## VS2 (P63/mmc), neutral F interstitial, 24-atom cell
PBE+D3(BJ) results
density of states within about 0.4 eV of the Fermi level: 0.463 states/eV per atom
spin polarisation near the Fermi level: -10.78 %
net spin moment of the cell: 3.461 μB
largest spin moment on one atom: 0.761 μB

## PtNiGe2 (Pmn21), (100) surface, 5.4 Å film
PBEsol results
density of states within about 0.4 eV of the Fermi level: 0.524 states/eV per atom

## Fe$_{3}$Pt$_{4}$Ni$_{5}$ (Pmmm)
PBEsol results
density of states within about 0.4 eV of the Fermi level: 0.977 states/eV per atom
spin polarisation near the Fermi level: -52.91 %
largest spin moment on one atom: 2.994 μB

## Ti$_{3}$PtSi$_{4}$ (Pm)
r2SCAN results
density of states within about 0.4 eV of the Fermi level: 0.550 states/eV per atom

## YRu$_{2}$Si$_{2}$ (I4/mmm), neutral Y$_{Ru}$, calculated in a cell of 25 atoms
PBEsol results
density of states within about 0.4 eV of the Fermi level: 0.547 states/eV per atom

## In$_{2}$PSb (R3m), S$_{P}$, 1 out of 7
PBE results
density of states within about 0.4 eV of the Fermi level: 0.121 states/eV per atom

## TaPtSe$_{4}$ (P-3m1), I$_{Se}$ (next to 3 Pt), 1 out of 16
r2SCAN results
density of states within about 0.4 eV of the Fermi level: 0.421 states/eV per atom

## Hf$_{2}$Nb$_{2}$CN$_{3}$ (Pm), O$_{N}$ (site 1 of 3), biaxial strain: -0.75%, strain plane: (001) ({0001} in the hexagonal basis), O doping level: 16.7%
LDA results
density of states within about 0.4 eV of the Fermi level: 0.286 states/eV per atom

## TiTa$_{2}$N$_{3}$ (I4/mmm), neutral V$_{N}$ (next to 5 Ta and 1 Ti), calculated in a cell of 30 atoms
PBEsol results
density of states within about 0.4 eV of the Fermi level: 0.383 states/eV per atom

## PbGe (F-43m)
MS2 results
density of states within about 0.4 eV of the Fermi level: 0.168 states/eV per atom

## Ti8C3N (C222)
AM05 results
density of states within about 0.4 eV of the Fermi level: 0.657 states/eV per atom

## NbWSe$_{2}$Te$_{2}$ (P-6m2)
PBE+D3(BJ) results
remark: doubtful
density of states within about 0.4 eV of the Fermi level: 0.506 states/eV per atom

## C15 LaIr$_{2}$, neutral V$_{La}$, calculated in a cell of 24 atoms
r2SCAN results
remark: doubtful: the average over energy may be far from the value at the Fermi level itself, and can even change the other way
density of states within about 0.4 eV of the Fermi level: 0.706 states/eV per atom

## Au$_{3}$Mg$_{2}$ (P-3m1), neutral Au$_{Mg}$, calculated in a cell of 30 atoms
MS2 results
density of states within about 0.4 eV of the Fermi level: 0.315 states/eV per atom

## HfTi$_{2}$C$_{3}$ (P-3m1), W$_{Ti}$, x_W = 25%
r2SCAN results
density of states within about 0.4 eV of the Fermi level: 0.193 states/eV per atom

## Ta$_{2}$WMoC$_{4}$ (C2), S$_{C}$ (next to 2 Mo, 3 Ta and 1 W), 1 out of 12
PBE results
density of states within about 0.4 eV of the Fermi level: 0.435 states/eV per atom

## TaMoW$_{2}$CN$_{3}$ (P3m1)
r2SCAN results
density of states within about 0.4 eV of the Fermi level: 0.289 states/eV per atom
energy of mixing from TaMo3CN3 and TaW3CN3 in the P3m1 structure: -40.54 meV/atom

## Ge2TeSSe2, two-dimensional (2D) nanosheet
PBE results
density of states within about 0.4 eV of the Fermi level: 0.365 states/eV per atom

## Y$_{2}$Al$_{3}$SnSi (Cm), Sb$_{Sn}$, 1 out of 4
PBEsol results
density of states within about 0.4 eV of the Fermi level: 0.283 states/eV per atom

## Fe3Co2Ir2In (Pmmm)
PBE results
density of states within about 0.4 eV of the Fermi level: 0.764 states/eV per atom
spin polarisation near the Fermi level: -48.67 %
largest spin moment on one atom: 2.908 μB

## CdSnTe$_{2}$ (P2/m)
PBE results
remark: doubtful
density of states within about 0.4 eV of the Fermi level: 0.225 states/eV per atom

## MgCu2-type ZrV$_{2}$
rev-vdW-DF2 results
density of states within about 0.4 eV of the Fermi level: 1.612 states/eV per atom

## V$_{2}$TaNbS$_{8}$ (Immm)
PBEsol results
density of states within about 0.4 eV of the Fermi level: 0.642 states/eV per atom

## AlZn (Pmma)
r2SCAN results
density of states within about 0.4 eV of the Fermi level: 0.338 states/eV per atom